Calculated properties

When Si migration along the Si³⁺–O–Si³⁺ path at the Si(110)/SiO₂ interface (model B, across 1, Si–O–Si bond angle 123°) is calculated with PET-MAD (a learned potential), the formation energy (reference: atom in c-Si) is 4.83 eV and the energy change ΔE of the diffusion jump is -0.340 eV.